[PBEsol on r²SCAN+rVV10 geometries] MFM capacitor at V = 0 (film: Pca21 HfO2 (001), both electrodes: W (110)), 8 cation planes thick, bcc W strained to fit the film, abrupt single-domain model, polarization counted from cubic fluorite, with 1 O removed for each outermost cation at its top interface, polarized away from the top interface (remark: not checked against measurements): out-of-plane electric field in the film (negative if it opposes the polarization) = 3.5 MV/cm
[TASK on r²SCAN+rVV10 geometries] MFM capacitor at V = 0 (film: Pca21 Hf0.5Zr0.5O2 (001), both electrodes: Mo (110)), 8-cation-plane ordered-alloy film, bcc Mo electrodes strained to the film's in-plane lattice, abrupt monodomain model, P referenced to cubic fluorite, top electrode's interfacial plane replaced by Ti, polarization directed away from the top interface (remark: not checked against measurements): out-of-plane electric field in the film (negative if it opposes the polarization) = 3.7 MV/cm